compound, space group, case, theory, result
Zn3Ca3Te2O12 garnet, -, -, r2SCAN+rVV10, density 5.16 g/cm³; energy above competing phases -57 meV/atom; cohesive energy 4.71 eV/atom
intermetallic Hf2In4Ga, P4/mbm, (310) slab, r2SCAN, work function 4.08 eV